* TiMoC2 (space group P21/c), (10-1) surface: r2SCAN meta-GGA surface energy per unit area 1.33 J/m2
* SiPo2 (space group P2_1/c): r2SCAN meta-GGA atomic volume 36.6 Å3/atom